Within r²SCAN+rVV10, averaged at 300 K, NbS2Br2 (space group C2/m) is found to have a mean hole mass of 2.87 mₑ. I-copper tungsten selenide was studied in r²SCAN, averaged at 300 K, where its mean hole mass equals 0.89 mₑ. Sc2Pt2SnTe (scandium platinum tin telluride) (space group P-4m2) was studied in r²SCAN, averaged at 300 K, where its mean hole mass equals 0.45 mₑ. Within a calculation of effective masses (r²SCAN on HSE06's structure, without spin-orbit coupling), MgPt3O6 (magnesium platinum oxide) (space group Cmmm) is found to have a mean hole mass of 0.77 mₑ, a density-of-states mass of the electrons of 4.41 mₑ, an electron mass in the lightest direction of 1.40 mₑ, an electron mass in the heaviest direction of 4.00 mₑ, an electrons' distance to the next band at their edge of 0.51 eV and a density-of-states mass of the holes of 4.36 mₑ. Within r²SCAN, averaged at 300 K, KTl2ScCl6 (potassium thallium scandium chloride) (space group Fm-3m) is found to have a mean hole mass of 2.753 mₑ. Within r²SCAN+rVV10, averaged at 300 K, SnGeS2 (space group Pmc21) is found to have a mean hole mass of 0.54 mₑ. Within r²SCAN, averaged at 300 K, TlAlTiO4 (thallium aluminum titanium oxide) (space group Imm2) is found to have a mean hole mass of 7.69 mₑ. La3Si6N11 (space group P4bm) was studied in r²SCAN, averaged at 300 K, where its mean hole mass equals 1.63 mₑ. Within r²SCAN, averaged at 300 K, Mg2MnSbN (space group P4/mmm) is found to have a mean hole mass of 0.48 mₑ. CsCd2AsI2 (space group P-4m2) was studied in r²SCAN+rVV10, averaged at 300 K, where its mean hole mass equals 0.61 mₑ. gold(I) iodide (space group P42/ncm) was studied in r²SCAN+D4, averaged at 300 K, where its mean hole mass equals 0.61 mₑ. Within r²SCAN+rVV10, averaged at 300 K, spinel zinc aluminum selenide is found to have a mean hole mass of 0.55 mₑ. Within a calculation of effective masses (r²SCAN on HSE06's structure, without spin-orbit coupling), KLuZnSe3 (potassium lutetium zinc selenide) (space group Cmcm) is found to have a mean hole mass of 0.66 mₑ, a density-of-states mass of the electrons of 0.49 mₑ, an electron mass in the lightest direction of 0.25 mₑ, an electron mass in the heaviest direction of 0.83 mₑ, an electrons' distance to the next band at their edge of 0.51 eV and a density-of-states mass of the holes of 1.19 mₑ. Within a calculation of effective masses (r²SCAN on HSE06's structure, without spin-orbit coupling), spinel cadmium aluminum selenide is found to have a mean hole mass of 0.64 mₑ, a density-of-states mass of the electrons of 0.12 mₑ, an electron mass in the lightest direction of 0.13 mₑ, an electron mass in the heaviest direction of 0.13 mₑ, an electrons' distance to the next band at their edge of 0.23 eV and a density-of-states mass of the holes of 5.24 mₑ. germanium dioxide (space group I-42d) was studied in r²SCAN, averaged at 300 K, where its mean hole mass equals 5.334 mₑ. Within r²SCAN+rVV10, averaged at 300 K, intermetallic NaBaBi (space group P-62m) is found to have a mean hole mass of 0.31 mₑ. Within r²SCAN, averaged at 300 K, CdCN2 (space group R-3m) is found to have a mean hole mass of 0.85 mₑ. Within a calculation of effective masses (r²SCAN on HSE06's structure, without spin-orbit coupling), BeGaBO4 (space group I-4) is found to have a mean hole mass of 3.31 mₑ, a density-of-states mass of the electrons of 0.52 mₑ, an electron mass in the lightest direction of 0.53 mₑ, an electron mass in the heaviest direction of 0.53 mₑ, an electrons' distance to the next band at their edge of 2.46 eV and a density-of-states mass of the holes of 8.38 mₑ. Li2FeGaTe4 (lithium iron gallium telluride) (space group P-4m2) was studied in r²SCAN+rVV10, averaged at 300 K, where its mean hole mass equals 1.87 mₑ. delafossite CuInO2 (space group R-3m) was studied in r²SCAN, averaged at 300 K, where its mean hole mass equals 2.73 mₑ. AgHg2AsCl2 (space group I-42d) was studied in r²SCAN+D4, averaged at 300 K, where its mean hole mass equals 1.52 mₑ. chalcostibite-type copper antimony diselenide was studied in r²SCAN+D4, averaged at 300 K, where its mean hole mass equals 1.71 mₑ. YAgO2 (yttrium silver oxide) (space group P63/mmc) was studied in a calculation of effective masses (r²SCAN on HSE06's structure, without spin-orbit coupling), where its mean hole mass equals 2.85 mₑ, its density-of-states mass of the electrons equals 0.70 mₑ, its electron mass in the lightest direction equals 0.39 mₑ, its electron mass in the heaviest direction equals 0.98 mₑ, its electrons' distance to the next band at their edge equals 1.31 eV and its density-of-states mass of the holes equals 16.81 mₑ. molybdenum trioxide-II (space group P21/m) was studied in r²SCAN+D4, averaged at 300 K, where its mean hole mass equals 1.79 mₑ.